Computed values

Q: What does N12 give for a freestanding sheet of MgSc2Br6 in C2/m (3 ML)?
A: The calculated band gap is 0.00 eV.

Task: estimate the B3PW91 result for Ba2SrCaP2O in Immm.
Answer: calculated band gap 1.57 eV

Q: What does HISS give for the (010) surface of MgTl2Cl4 in C2/m (9.5 Å film)?
A: The calculated band gap is 4.91 eV.

Q: What does HSE give for the (10-11) face of V4Cr in R-3m (d_slab = 13.8 Å)?
A: The calculated band gap is 0.00 eV.

Task: estimate the GFN1-xTB (tight binding) result for MgCu2I4 in I-42m.
Answer: calculated band gap 2.38 eV

Q: What does r2SCAN+D3(BJ) give for the (11-20) face of BaIrAlO6 in P312 (d_slab = 10.1 Å)?
A: The calculated band gap is 0.17 eV.

Q: What does N12-SX give for the (11-20) face of ordered Rb2Se0.5Te0.5 in R-3m (d_slab = 5.8 Å)?
A: The calculated band gap is 2.26 eV.

Q: What does HISS+SOC give for the (110) surface of Sr2AuSb in Fm-3m (11.0 Å film)?
A: The calculated band gap is 0.71 eV.

Q: What does HSE give for ScHfZr2 in Pnma?
A: The calculated band gap is 0.00 eV.

Q: What does HISS give for the (100) surface of Fe3Pt in I4/mmm (3.7 Å film)?
A: The calculated band gap is 0.00 eV.

Task: estimate the HSEsol result for the (100) face of MgMnSi in P4/nmm (d_slab = 7.6 Å).
Answer: calculated band gap 0.00 eV

Q: What does OFR2 give for Ti2Mo2Rh in I4/mmm?
A: The calculated band gap is 0.00 eV.

Task: estimate the LDA result for Cu2HgSiSe2Te2 in Fmm2 (remark: doubtful: the gap is so narrow that the bands may be crossed or inverted).
Answer: calculated band gap 0.09 eV

Q: What does GGA-PBEsol give for the (010) face of La2In in Pnma (d_slab = 11.1 Å)?
A: The calculated band gap is 0.00 eV.

Task: estimate the HSE12 result for the (001) face of alpha-TeVO4 in P2_1/c (d_slab = 6.0 Å).
Answer: calculated band gap 3.92 eV

Q: What does HISS give for a sheet of SrI2 in R-3m (2 layers)?
A: The calculated band gap is 5.47 eV.

Task: estimate the HSE result for the (010) face of HfCrSi in Pnma (d_slab = 6.8 Å).
Answer: calculated band gap 0.00 eV

Task: estimate the HSE12s result for the (101) face of CoCuSn4 in P4/mmm (d_slab = 7.2 Å).
Answer: calculated band gap 0.00 eV

Q: What does HSE12s give for the (100) face of TiNi2Al5 in I4/mmm (d_slab = 9.8 Å)?
A: The calculated band gap is 0.00 eV.

Task: estimate the BEEF-vdW result for AgZnGa in P3m1.
Answer: calculated band gap 0.00 eV

Task: estimate the r²SCAN result for the (11-20) face of ordered LiNbSe1.5S0.5 in P3m1 (d_slab = 5.2 Å) (remark: doubtful: the gap is so narrow that the bands may be crossed or inverted).
Answer: calculated band gap 0.14 eV

Task: estimate the GGA-PBEsol result for the (0001) surface of Fe2Al in P-3m1 (7.6 Å film).
Answer: calculated band gap 0.00 eV

Q: What does SG4 give for Pd4Ga3Ge in R3?
A: The calculated band gap is 0.00 eV.

Q: What does HISS give for Sc3ZnN in Cmcm?
A: The calculated band gap is 0.00 eV.

Q: What does HISS give for the (110) face of In8Sn3 in C2/m (d_slab = 13.0 Å)?
A: The calculated band gap is 0.00 eV.

Q: What does HSE12 give for the (001) surface of AgBO2 in C2/c (3.8 Å film)?
A: The calculated band gap is 4.84 eV.

Task: estimate the HISS result for the (110) face of Sc2IrPt in P4/mmm (d_slab = 6.8 Å).
Answer: calculated band gap 0.00 eV

Task: estimate the HSE result for the (101) face of BaCo2Si2 in I4/mmm (d_slab = 11.1 Å).
Answer: calculated band gap 0.00 eV

Q: What does BEEF-vdW give for the (10-10) face of Hg2NbF6 in P-31m (d_slab = 17.3 Å)?
A: The calculated band gap is 0.00 eV.

Task: estimate the GGA-PBEsol result for Mg2Zn6SeSTe6 in Cm.
Answer: calculated band gap 1.31 eV

Q: What does HSE give for Mg2Sn5 in P4/mbm?
A: The calculated band gap is 0.00 eV.

Q: What does HSE give for the (101) face of CaCu4Zn4 in I4/m (d_slab = 7.6 Å)?
A: The calculated band gap is 0.00 eV.